monoclinic CsKBi2O4 (No. 5) | DFT-PBEsol | direction-averaged hole mass m_h (harmonic mean) 1.807 m_0 | isotropic shear modulus μ (Hill approximation) 10.04 GPa | Young's modulus (Voigt–Reuss–Hill average) 26.07 GPa | maximum phonon frequency at Γ (simulation cell) 538.0 cm⁻¹ | mixing enthalpy with respect to C2/c KBiO2 and C2/c CsBiO2 23.12 meV per atom | polycrystalline Poisson's ratio ν (Hill average) 0.298
trigonal Zn4SSeTe2 (No. 156) | DFT (LDA) | direction-averaged hole mass m_h (harmonic mean) 0.224 m_0
tetragonal CaAcGaO4 (No. 107) | DFT-PBEsol (remark: doubtful) | direction-averaged hole mass m_h (harmonic mean) 1.143 m_0
Li4CdN2 (R-3m) | DFT-PBEsol | direction-averaged hole mass m_h (harmonic mean) 1.149 m_0 | isotropic shear modulus μ (Hill approximation) 43.20 GPa | Young's modulus (Voigt–Reuss–Hill average) 106.5 GPa | single-crystal elastic constant C11 120.5 GPa | single-crystal elastic constant C12 24.59 GPa